Calculated properties

tetragonal Mg$_2$BaGe$_2$ (I4/mmm)
functional: PBEsol
ρ(300 K): 56.8 μΩ cm